* ordered Ge0.25Si0.75O2 (No. 150), +1% isotropic strain within the (0001) plane: DFT (PBEsol) cell volume per atom 16.6 Å^3/atom
* PtGe3Se2Te2 (No. 12): DFT (PBEsol) calculated electronic band gap 0.00 eV
* Hf2ZrO6 (Immm): DFT-LDA (remark: doubtful: it includes the strain energy of another functional's geometry) formation energy -3.84 eV per atom
* Cd2HgS3 (P3m1): Stillinger-Weber (force field) cell volume per atom 24.9 Å^3/atom